Simulation summary

Q: What does DFT (r2SCAN) give for a threefold-coordinated C atom (Si_3≡C•) near the interface of SiO2 on polar 4H-SiC faces (0.8 Å into the 4H-SiC from interface 2, the C face, (000-1), of 4H-SiC against SiO2, total charge +1, reaction: among the atoms of C-H + H in a bond of the channel, a step that breaks C-H and Si-H and forms C-H and C-Si) (remark: one path at one site in one model; the reactants have a lower arrangement; the same calculation in HSE06 missed its lab check)?
A: The energy of the initial state relative to the neutral dangling bond alone, H2 in the gas and a hole at the valence edge of 4H-SiC is -1.14 eV.